Calculated properties

Crystal	Space group	System	Functional	Remark	Result
BeH2B2O5	P1	-	r²SCAN0	-	V/N 7 Å^3/atom
Na2CoFe2O5	Pc	-	r2SCAN	-	net magnetization 0.0 μB per atom
La2Cr2N3F3	Pmc21	-	r²SCAN+rVV10	-	maximum local magnetic moment 2.01 μB; μ0M 0.00 T; energy advantage of parallel spin alignment over the best alternative arrangement -135 meV per magnetic atom
Os2SiB2	I4/mmm	-	r2SCAN	-	ρ 13.52 g/cm³; cohesion energy 7.02 eV atom⁻¹; density of states at the Fermi energy 0.108 per eV per atom
CsLa2Br5	I4/mcm	-	r2SCAN	-	calculated electronic band gap 0.4 eV
PrLuO3	Cmcm	gap: HSE06, wavelength: 589, thickness: 500	PBE with independent particles and HSE06's gap, at long wavelengths	-	long-wavelength refractive index (IPA) 2.11; independent-particle birefringence Δn in the long-wavelength limit 0.092
CuSCN	P63mc	-	r²SCAN+D4	-	net magnetization 0.0 μB per atom
ScFeCo	Imma	-	PBE	-	ρ 6.29 g/cm³; signed distance to the hull of all other phases (positive above) -6 meV/atom; cohesion energy 5.01 eV atom⁻¹; density of states at the Fermi energy 0.88 per eV per atom
UPtGe	P63/mmc	-	r2SCAN	the crystal is unstable	energy released on reaction with ice 2.08 eV per molecule
Li2PtSn	F-43m	-	r2SCAN	-	net magnetization 0.0 μB per atom
defect chalcopyrite HgAl2Te4	-	-	HSE06	-	enthalpy of formation -0.5 eV atom⁻¹
Sr2MnSbO6	C2/m	-	r2SCAN	-	net magnetization 0.4 μB per atom